Simulation summary

NiFe (Pmma), (001) surface, 8.6 Å film | MACE-MPA-0 (machine-learned potential) | surface energy γ 2.37 J/m^2
FeB-type TiSi (001) surface, thickness t = 5.0 Å | AM05 (remark: doubtful: it includes the strain energy of another functional's geometry) | surface energy γ 2.70 J/m^2
B2 VMn (110) surface, thickness t = 8.0 Å | LDA (VWN) (remark: doubtful: it includes the strain energy of another functional's geometry) | surface energy γ 3.62 J/m^2
BiSb (001) surface (P2/c, No. 13), thickness t = 6.4 Å | PBE (remark: doubtful: it includes the strain energy of another functional's geometry) | surface energy γ 0.25 J/m^2
ordered Ta$_{0.5}$Nb$_{0.5}$C (11-20) surface (P-6m2, No. 187), thickness t = 9.1 Å | PBEsol | surface energy γ 2.78 J/m^2
ordered Y₂Se₀.₅S₀.₅Te₂ (100) (Imm2), 4.4 Å thick film | LDA | surface energy γ 0.67 J/m^2
AlTaO$_{4}$ (001) surface (P2/c, No. 13), thickness t = 7.3 Å | LDA (remark: doubtful: it includes the strain energy of another functional's geometry) | surface energy γ 1.93 J/m^2
rock-salt ScS (110) surface, thickness t = 14.6 Å | PET-OMat-S (machine-learned potential) | surface energy γ 0.95 J/m^2
hexagonal Na3Sb (P63/mmc), (10-10) surface, 13.9 Å film | r2SCAN (remark: doubtful: it includes the strain energy of another functional's geometry) | surface energy γ 0.74 J/m^2
rutile HfO2 (P42/mnm), (110) surface, 10.1 Å film | SevenNet-0 (machine-learned potential) | surface energy γ 1.11 J/m^2
β-PtI$_{2}$ (010) surface, thickness t = 12.8 Å | PBEsol | surface energy γ 0.45 J/m^2
MnP-type WP (100) surface (Pnma, No. 62), thickness t = 14.2 Å | PET-OMat-S (machine-learned potential) | surface energy γ 2.14 J/m^2